1. NaAgTl2F6 (R3), Cd substituting for Tl (6-fold site), 1 in 6: r2SCAN50 theoretical widest band gap in the vicinity of the Fermi level 5.696 eV, theoretical gap between the highest occupied and lowest unoccupied levels 5.696 eV, total spin magnetic moment of the cell 1 Bohr magnetons, maximum local spin moment 0.738 Bohr magnetons
2. Pb3S2Se (Immm): SevenNet-0 (machine-learned potential) atomic volume 28 Å^3/atom